Computed values

Cs3Li4O8RbSi2 (P1, no. 1)
functional: GGA-PBEsol
enthalpy of mixing ΔH_mix from the P-1 end members Rb2Li2SiO4 and Cs2Li2SiO4: -0.545 meV atom⁻¹

CsRb3Li4Si2O8 (P1)
functional: r²SCAN
enthalpy of mixing ΔH_mix from the P-1 end members Rb2Li2SiO4 and Cs2Li2SiO4: -0.700 meV atom⁻¹